Calculated properties

diamond cubic Si, substitutional Au (Au_Si), charge 0, spin 1/2, about C1 symmetry, nucleus: Si with 4 Si at 2.35 to 2.36 Å, 7.79 Å from the atom with the most spin by DFT-HSE06 (remark: not the lowest state that a search found; the ground state is unsure; the isotropic part lacks core polarization) → weakest principal silicon-29 hyperfine coupling -13.9 MHz, intermediate-magnitude principal value of the ²⁹Si hyperfine tensor -14.5 MHz, largest-magnitude principal value of the ²⁹Si hyperfine tensor -27.0 MHz